First-principles data

1. C₂₀H₂₂O₆ (C2): r2SCAN+rVV10 bulk/shear modulus ratio 2.94, P-wave velocity VP 3.84 km s⁻¹, transverse wave speed cT 1.86 km s⁻¹, Debye velocity 2.09 km s⁻¹, T_Debye 307 K, minimum phonon thermal conductivity 1.0 W/m-K
2. Bi10Mo3O24 (C2): r²SCAN bulk/shear modulus ratio 1.97, P-wave velocity VP 3.63 km s⁻¹, transverse wave speed cT 2.00 km s⁻¹, Debye velocity 2.23 km s⁻¹, T_Debye 265 K, minimum phonon thermal conductivity 0.68 W/m-K
3. TeOF₂ (P2₁): r²SCAN bulk/shear modulus ratio 1.53, P-wave velocity VP 2.84 km s⁻¹, transverse wave speed cT 1.68 km s⁻¹, Debye velocity 1.86 km s⁻¹, T_Debye 223 K, minimum phonon thermal conductivity 0.56 W/m-K
4. 3R-CuInO₂: r²SCAN bulk/shear modulus ratio 3.55, P-wave velocity VP 5.50 km s⁻¹, transverse wave speed cT 2.49 km s⁻¹, Debye velocity 2.80 km s⁻¹, T_Debye 349 K, minimum phonon thermal conductivity 1.0 W/m-K
5. Tm2YbS4 (Pnma): r²SCAN bulk/shear modulus ratio 1.85, P-wave velocity VP 4.33 km s⁻¹, transverse wave speed cT 2.43 km s⁻¹, Debye velocity 2.70 km s⁻¹, T_Debye 285 K, minimum phonon thermal conductivity 0.64 W/m-K
6. Mn₆RuIr (P4/m): r²SCAN (remark: metallic, and in good metals electrons carry most of the heat) bulk/shear modulus ratio 1.69, P-wave velocity VP 5.03 km s⁻¹, transverse wave speed cT 2.89 km s⁻¹, Debye velocity 3.21 km s⁻¹, T_Debye 399 K, minimum phonon thermal conductivity 1.0 W/m-K
7. Ca4N2Se (Cmcm): r²SCAN bulk/shear modulus ratio 1.72, P-wave velocity VP 6.11 km s⁻¹, transverse wave speed cT 3.50 km s⁻¹, Debye velocity 3.89 km s⁻¹, T_Debye 429 K, minimum phonon thermal conductivity 1.0 W/m-K
8. BaMgP (P4/nmm): r2SCAN+rVV10 (remark: metallic, and in good metals electrons carry most of the heat) bulk/shear modulus ratio 1.76, P-wave velocity VP 3.97 km s⁻¹, transverse wave speed cT 2.26 km s⁻¹, Debye velocity 2.51 km s⁻¹, T_Debye 238 K, minimum phonon thermal conductivity 0.48 W/m-K
9. Y2PtB10 (Pbam): r²SCAN (remark: metallic, and in good metals electrons carry most of the heat) bulk/shear modulus ratio 1.70, P-wave velocity VP 7.67 km s⁻¹, transverse wave speed cT 4.40 km s⁻¹, Debye velocity 4.89 km s⁻¹, T_Debye 669 K, minimum phonon thermal conductivity 1.9 W/m-K
10. BaCuCr2O8 (P-1): r²SCAN bulk/shear modulus ratio 1.74, P-wave velocity VP 4.48 km s⁻¹, transverse wave speed cT 2.56 km s⁻¹, Debye velocity 2.85 km s⁻¹, T_Debye 357 K, minimum phonon thermal conductivity 0.95 W/m-K
11. Ba2LuCu3O6 (P4/mmm): r²SCAN bulk/shear modulus ratio 2.23, P-wave velocity VP 4.93 km s⁻¹, transverse wave speed cT 2.61 km s⁻¹, Debye velocity 2.92 km s⁻¹, T_Debye 357 K, minimum phonon thermal conductivity 0.95 W/m-K
12. C8H2Cu2N12O (C2/c): r2SCAN+rVV10 bulk/shear modulus ratio 2.26, P-wave velocity VP 4.35 km s⁻¹, transverse wave speed cT 2.29 km s⁻¹, Debye velocity 2.56 km s⁻¹, T_Debye 328 K, minimum phonon thermal conductivity 0.92 W/m-K